DFT results

1. HfZrSnSe6 (space group P3m1): PBE+D3(BJ) lattice constant a 3.762 Å, c-axis lattice parameter 18.20 Å, ρ_calc 6.418 g/cm³, mean nearest-neighbor separation 2.692 Å